Simulation summary

* the reaction MoF5* → MoF4* + F* on Si-terminated Mo3Si(110): RPBE//rev-vdW-DF2 (remark: this method puts whole depositions too far uphill; a bond is so stretched that an adsorbate may be little more than its pieces) reaction energy (each species adsorbed separately) -0.98 eV
* dissociation of Ni(CH3NC(CH3)NCH2)(Me-amd)* into Ni(Me-amd)* and CH3NC(CH3)NCH2* on Ni/Si-terminated NiSi(111), Me-amd: N,N'-dimethylacetamidinate: r²SCAN+rVV10//rev-vdW-DF2 (remark: this method puts whole depositions too far uphill) reaction energy (each species adsorbed separately) -0.32 eV
* adsorbed TaBr2 + adsorbed H → adsorbed TaBr + adsorbed HBr on Al-terminated Al3Ta(110): r²SCAN+rVV10//rev-vdW-DF2 (remark: this method puts whole depositions too far uphill) reaction energy (each species adsorbed separately) 1.81 eV
* surface reaction MoOI_ads → MoI_ads + O_ads on single-crystal Mo(321): RPBE//rev-vdW-DF2 (remark: this method puts whole depositions too far uphill) reaction energy (each species adsorbed separately) 0.01 eV
* amorphous Si3N4 surface with 4.3 NH2 nm⁻² and 4.3 NH nm⁻², reaction [C2H3O2]* + RuCpEt(CO)2 → [C2H3O2]Ru(C5H5)Et(CO)* + CO (RuCpEt(CO)2 = dicarbonyl(cyclopentadienyl)(ethyl)ruthenium) at a full inhibitor layer of acetic acid (bound by AcOH + NH2* → C2H3O2* + NH3; 4.3 per nm²), less one molecule per cell,, 1.16 nm² cell: ωB97M-V//r²SCAN+rVV10 (remark: not checked against measurements; its edge-sharing tetrahedra may be unusually reactive; one patch of a glass that a learned potential made; the slab has a lower form) reaction energy (from the separated reactants to the adsorbed products) 0.65 eV, reaction energy (from the separated reactants to the separated products) 0.90 eV
* amorphous Ta2O5 with 4.7 OH/nm², reaction O-H* + Ru(EtCp)2 → O-Ru(EtCp)* + EtCpH (Ru(EtCp)2 = bis(ethylcyclopentadienyl)ruthenium) at a full inhibitor layer of trimethoxy(propyl)silane (bound by Si(nPr)(OMe)3 + H* → SiC5H13O2* + CH4O; 1.6 per nm²), 1.27 nm² cell: optB88-vdW//r²SCAN+rVV10 (remark: not checked against measurements; one patch of a glass that a learned potential made; the slab has a lower form) reaction energy (from the separated reactants to the adsorbed products) 0.45 eV
* reaction AlCpCl* → Al(Cp)* + Cl* on Al-terminated RuAl(100): RPBE//rev-vdW-DF2 (remark: this method puts whole depositions too far uphill) reaction energy (each species adsorbed separately) -0.06 eV
* surface reaction CH3C(O)CHC(CH2)O_ads → CH2C(O)CHC(CH2)O_ads + H_ads on single-crystal Rh(211): rev-vdW-DF2 (remark: not checked against measurements) reaction energy (each species adsorbed separately) -0.23 eV
* *CHCHCHCCHCO + *O → *CCHCHCCHCO + *OH on Ir(111): RPBE//rev-vdW-DF2 (remark: not checked against measurements) reaction energy (each species adsorbed separately) 0.06 eV
* reaction Cu(acac)2* + H* → Cu(acac)* + Hacac* on Al-terminated θ-CuAl2(001), Hacac: acetylacetone (enol), acac: acetylacetonate: RPBE//rev-vdW-DF2 (remark: this method puts whole depositions too far uphill; a bond is so stretched that an adsorbate may be little more than its pieces; the surface itself rearranges) reaction energy (each species adsorbed separately) -0.76 eV
* amorphous SiO2 with 4.1 OH/nm², reaction O-H* + B2H6 → O-BH2* + BH3* + H2 (with further changes of bonds), 1.45 nm² cell: optB88-vdW//r²SCAN+rVV10 (remark: not checked against measurements; one patch of a glass that a learned potential made; the slab has a lower form) reaction energy (from the separated reactants to the separated products, with the surface annealed) -0.37 eV
* clean amorphous Al2O3, reaction MoCl5 → MoCl4* + Cl*, 1.11 nm² cell: rev-vdW-DF2//r²SCAN+rVV10 (remark: not checked against measurements; one patch of a glass that a learned potential made) reaction energy (from the separated reactants to the adsorbed products) -2.90 eV
* loss of one H atom from adsorbed CH3C(C)CHC(C)CH3 to the Ru(0001) surface, leaving CH3C(C)CHC(C)CH2* and H*, at an oxygen precoverage of 3.9 atoms per nm², 1.02 nm² cell: RPBE//rev-vdW-DF2 (remark: not checked against measurements) reaction energy (each species adsorbed separately) 0.77 eV
* reaction SiOCH3* → CH3O* + Si* on Si-terminated HfSi(210) (axes b < c < a): RPBE//rev-vdW-DF2 (remark: not checked against measurements) reaction energy (each species adsorbed separately) -0.46 eV
* TiCl4* + SiI3* → TiCl3* + SiClI3* on C54-TiSi2(111) (Si termination): rev-vdW-DF2 (remark: this method puts whole depositions too far uphill) reaction energy (each species adsorbed separately) 0.90 eV
* hydroxylated monoclinic HfO2(-111) surface with 2.3 terminal and 2.3 bridging OH groups per nm², reaction OH* + aniline → NHPh* + H2O, 1.31 nm² cell: r²SCAN+rVV10 (remark: not checked against measurements) reaction energy (from the separated reactants to the adsorbed products) -1.00 eV, reaction energy (from the separated reactants to the separated products) 0.19 eV, desorption energy of the gaseous product 1.19 eV
* surface dissociation step Al(CH3)2ClF* + * → Al(CH3)2F* + Cl* on Al/Ir-terminated IrAl(110): RPBE//rev-vdW-DF2 (remark: this method puts whole depositions too far uphill) reaction energy (each species adsorbed separately) -0.46 eV
* the reaction PtCl(CO)* → PtCl* + CO* on Si-terminated PtSi(011) (axes b < a < c): RPBE//rev-vdW-DF2 (remark: this method puts whole depositions too far uphill) reaction energy (each species adsorbed separately) 0.95 eV
* the reaction H2O* → OH* + H* on Ru/Si-terminated CsCl-type RuSi(110): r²SCAN+rVV10//rev-vdW-DF2 (remark: not checked against measurements) reaction energy (each species adsorbed separately) -0.13 eV
* otherwise H-terminated Si(001)-(2×1) with rebonded SB steps, reaction GeH3* + H* → GeH2* + H2(g) (elimination from an adsorbed fragment; the group's H leaves with the other site's H, and its Ge atom bonds to that site) at two neighbouring rebonded atoms at a step's foot (Si-GeH3 and Si-H), 4.73 nm² cell: HSE06-D3(BJ)//r²SCAN+rVV10 (remark: not checked against measurements) reaction energy (to the separated products) 1.12 eV, reaction energy (to the adsorbed products, before desorption) 1.04 eV, desorption energy of the gaseous product 0.09 eV
* surface dissociation step SiH2CH3* + * → SiHCH3* + H* on Co/Si-terminated CoSi(100): rev-vdW-DF2 (remark: not checked against measurements) reaction energy (each species adsorbed separately) -0.05 eV
* Cu(111) surface reaction between an adsorbed hfac ligand and H2O* that produces H(hfac)* and OH*, Hhfac: hexafluoroacetylacetone (enol), hfac: hexafluoroacetylacetonate: r²SCAN+rVV10//rev-vdW-DF2 (remark: not checked against measurements) reaction energy (each species adsorbed separately) 0.26 eV
* the reaction HCl* + O* → OH* + Cl* on Si-terminated NbSi2(10-12): r²SCAN+rVV10//rev-vdW-DF2 (remark: not checked against measurements; the surface itself rearranges) reaction energy (each species adsorbed separately) -1.23 eV
* elementary step C2H2* + * → CHC* + H* on tetragonal MoSi2(112) with Si termination: r²SCAN+rVV10//rev-vdW-DF2 (remark: not checked against measurements) reaction energy (each species adsorbed separately) -0.24 eV